DFT results

V3CoNi2 (P4/mmm, No. 123), (110) slab, 5.3 Å film
functional: PET-OMat-S (machine-learned potential)
surface energy: 2.7 J/m²

Ti4Mo3 (Cm, No. 8), (010) slab, 4.7 Å film
functional: r2SCAN meta-GGA
surface energy: 2.5 J/m²

NbN (niobium(III) nitride) (I41md, No. 109), (110) slab, 4.1 Å film
functional: LAK
remark: doubtful: it includes the strain energy of another functional's geometry
surface energy: 2.5 J/m²

Sc2W2C3 (C2/m, No. 12), (001) slab, 10.3 Å film
functional: DFT (PBEsol)
surface energy: 2.4 J/m²

Ga2SiS (I-42d, No. 122), (110) slab, 5.9 Å film
functional: BEEF-vdW
remark: doubtful: it includes the strain energy of another functional's geometry
surface energy: 0.7 J/m²

Ga3Al2N2Sb3 (Cm, No. 8), (010) slab, 7.7 Å film
functional: r2SCAN meta-GGA
surface energy: 0.1 J/m²

Al6P5Sb (C2), (100) surface, 5.9 Å film
functional: MACE-MPA-0+D3(BJ) (machine-learned potential)
surface energy: 1.1 J/m²

monoclinic gadolinium orthoniobate, (110) slab, 4.8 Å film
functional: DFT (PBEsol)
surface energy: 1.0 J/m²

Ti2RhC (R-3m), (11-20) surface, 8.9 Å film
functional: r2SCAN meta-GGA
surface energy: 2.4 J/m²

ScZr2Co (Pnma, No. 62), (100) slab, 15.4 Å film
functional: DFT (PBEsol)
surface energy: 1.9 J/m²

MgScPt (Pnma, No. 62), (001) slab, 8.3 Å film
functional: r2SCAN+SOC
surface energy: 1.3 J/m²

CaMgF4 (C2/c), (001) surface, 7.8 Å film
functional: HSE06 hybrid DFT
surface energy: 0.6 J/m²

V5GaAl2 (I4/mmm), (100) surface, 7.3 Å film
functional: PET-OMat-S (machine-learned potential)
surface energy: 1.9 J/m²

Ag2HgGeTe4 (I-42m, No. 121), (100) slab, 15.8 Å film
functional: r2SCAN+D3(BJ)
remark: doubtful: it includes the strain energy of another functional's geometry
surface energy: 0.5 J/m²

TiNb2 (I4/mmm, No. 139), (001) slab, 9.6 Å film
functional: r2SCAN+SOC
surface energy: 2.5 J/m²

Sc6Ga2N (Fm-3m, No. 225), (111) slab, 15.0 Å film
functional: DFT (PBEsol)
surface energy: 1.4 J/m²